Simulation summary

| Formula | Symmetry | System | Method | Result |
|---|---|---|---|---|
| Hf4ZrTi3O4 | Cm | +0.8% biaxial strain in the (010) plane | r2SCAN | lattice constant a 10.18 Å; lattice constant b 6.226 Å; lattice constant c 7.434 Å; density 9.754 g/cm³; mean distance to the nearest neighbour 2.233 Å; shortest distance from O to its first shell of neighbours 2.164 Å |
| Cd4SnSe2Te3 | No. 44 | - | PET-OMAD-S (machine-learned potential) | shear modulus (Hill average) 24.44 GPa; Young's modulus (Hill average) 64.04 GPa; Poisson's ratio (Hill average) 0.310; longitudinal speed of sound in a polycrystal 3.527 km/s; transverse speed of sound in a polycrystal 1.850 km/s; elastic Debye temperature 208.5 K |
| CrMnPt6 | No. 123 | (110) in-plane biaxial strain of +2% | PBEsol+DMFT | computed band gap 0.0 eV |
| Ta3Ru4Zn | No. 166 | - | r2SCAN | density of states within about 0.2 eV of the Fermi level 0.523 states/eV per atom; shear modulus (Hill average) 109.4 GPa; Young's modulus (Hill average) 287.7 GPa; elastic constant C11 411.2 GPa; elastic constant C12 179.8 GPa; elastic constant C13 182.7 GPa |
| Y4Ag4Se3STe4 | No. 6 | [001], [010] shear strain component = +5.4% | MN12-SX | computed band gap 2.2 eV |
| GaAlB2As4 | No. 44 | - | TPSSh | computed band gap 0.7 eV |
| CoPd3Ni4 | No. 139 | - | PBEsol+DMFT | largest lasting moment of a d shell in the paramagnet 1.725 μB; largest instantaneous moment of a d shell 1.924 μB |
| epsilon-Bi2O3 | Pccn | -2.4% biaxial strain in the (001) plane | r2SCAN | hole mass (harmonic mean over directions) 0.747 m_e; energy relative to the unstrained cell 7.486 meV/atom; mean in-plane stress, positive in tension -2.531 GPa |
| TiAg5 | No. 65 | - | SevenNet-l3i5 (machine-learned potential) | formation energy 0.1 eV per atom |
| Co2Rh3Al3 | No. 123 | - | r2SCAN | density of states within about 0.2 eV of the Fermi level 0.377 states/eV per atom; spin polarisation near the Fermi level -47.20 %; largest spin moment on one atom 1.824 μB |
| IrF4 | No. 43 | at p = 7.5 GPa | PBEsol | density of states within about 0.2 eV of the Fermi level 0.621 states/eV per atom; spin polarisation near the Fermi level -93.32 % |
| Cu3S2Se | No. 160 | - | N12 | bulk modulus 83 GPa |
| ZrMoSi | No. 139 | - | WC | formation energy -0.7 eV per atom |
| C18H10Cl2O2Se2 | No. 2 | - | LDA | hole mass (harmonic mean over directions) 5.601 m_e |
| SrPdFeAl5 | Imm2 | - | r2SCAN+rVV10 | volume 18 Å³ per atom |
| BaZn2P2 | No. 164 | - | BEEF-vdW | elastic constant C33 122.6 GPa; elastic constant C44 33.45 GPa; Poisson's ratio (Hill average) 0.228; longitudinal speed of sound in a polycrystal 4.731 km/s; transverse speed of sound in a polycrystal 2.810 km/s; elastic Debye temperature 326.9 K |